Task: estimate the harmonic transition-state theory on rev-vdW-DF2 result for the reaction CH3CHC* → CH2CHC* + H* on Al-terminated Al3Ta(110) (remark: this method missed its lab check on barriers).
Answer: log10 kf(200 °C) in s⁻¹ 0.1, log10 kf(300 °C) in s⁻¹ 2.4, log10 kf(400 °C) in s⁻¹ 4.0 and log10 of the reverse reaction rate per site in s⁻¹ at unit coverages and 300 °C 7.3

Task: estimate the harmonic transition-state theory on rev-vdW-DF2 result for the reaction CCHCHCHC(C)CHC* → CCHC(C)CHCHCC* + H* on Ru(0001) (remark: this method missed its lab check on barriers).
Answer: log10 kf(200 °C) in s⁻¹ 0.1, log10 kf(300 °C) in s⁻¹ 2.5, log10 kf(400 °C) in s⁻¹ 4.1 and log10 of the reverse reaction rate per site in s⁻¹ at unit coverages and 300 °C 3.5

Task: estimate the harmonic transition-state theory on r2SCAN+rVV10//rev-vdW-DF2 result for the reaction N(CH3)2* + HCOOH* → HN(CH3)2* + HCOO* on Mo(111) (remark: the same calculation in rev-vdW-DF2 missed its lab check on barriers).
Answer: log10 of the forward rate constant in s⁻¹ at 200 °C, per site at unit coverages 7.6, log10 of the forward rate constant in s⁻¹ at 300 °C, per site at unit coverages 8.4, log10 of the forward rate constant in s⁻¹ at 400 °C, per site at unit coverages 9.0 and log10 of the reverse reaction rate per site in s⁻¹ at unit coverages and 300 °C 5.0

Task: estimate the harmonic transition-state theory on RPBE//rev-vdW-DF2 result for Al(CH3)2* → Al(CH3)* + CH3* on Rh(111) (remark: no saddle was found on the path).
Answer: log10 kf(200 °C) in s⁻¹ 12.7, log10 kf(300 °C) in s⁻¹ 12.8, log10 kf(400 °C) in s⁻¹ 12.9 and log10 of the reverse reaction rate per site in s⁻¹ at unit coverages and 300 °C 12.0

Q: What does harmonic transition-state theory on RPBE//rev-vdW-DF2 give for the reaction Mo((CH3)3CN)2(NH3)* → Mo((CH3)3CN)(NH3)* + (CH3)3CN* on Mo/N-terminated β-Mo2N(001) (remark: the program warned about an electronic state)?
A: The log10 kf(200 °C) in s⁻¹ is -4.5, the log10 kf(300 °C) in s⁻¹ is -1.6, the log10 kf(400 °C) in s⁻¹ is 0.5 and the log10 of the reverse reaction rate per site in s⁻¹ at unit coverages and 300 °C is 5.0.

Q: What does harmonic transition-state theory on optB88-vdW//rev-vdW-DF2 give for the reaction Ti(CH3)CpCl2* + H* → TiCpCl2* + CH4* on Al-terminated γ-TiAl(110) (remark: the same calculation in rev-vdW-DF2 missed its lab check on barriers; the barrier may be far too high, as the path may not begin at the reactant's lowest pose)?
A: The log10 of the forward rate constant in s⁻¹ at 200 °C, per site at unit coverages is -2.6, the log10 of the forward rate constant in s⁻¹ at 300 °C, per site at unit coverages is 0.2, the log10 of the forward rate constant in s⁻¹ at 400 °C, per site at unit coverages is 2.2 and the log10 of the reverse reaction rate per site in s⁻¹ at unit coverages and 300 °C is -7.7.

Task: estimate the harmonic transition-state theory on RPBE//rev-vdW-DF2 result for the reaction cyclo[CH(O)CHCHCHCHCH]* → cyclo[CCHCH(O)CHCHCH]* + H* on Ir(111).
Answer: log10 kf(200 °C) in s⁻¹ 3.5, log10 kf(300 °C) in s⁻¹ 5.3, log10 kf(400 °C) in s⁻¹ 6.5 and log10 of the reverse reaction rate per site in s⁻¹ at unit coverages and 300 °C 8.9

Task: estimate the harmonic transition-state theory on rev-vdW-DF2 result for the reaction Ti(N(CH3)2)Cl* → Ti(N(CH3)2)* + Cl* on Si-terminated C54-TiSi2(111) (remark: this method missed its lab check on barriers).
Answer: log10 kf(200 °C) in s⁻¹ 5.4, log10 kf(300 °C) in s⁻¹ 6.9, log10 kf(400 °C) in s⁻¹ 7.9 and log10 of the reverse reaction rate per site in s⁻¹ at unit coverages and 300 °C 11.1